Crystal & Symmetry & Method & ΔH_mix relative to LuAlO3 (R32) and LuGaO3 (R32) [meV/atom] \\
\hline
Lu2AlGaO6 & R3, No. 146 & MACE-MPA-0 (machine-learned potential) & -4.117 \\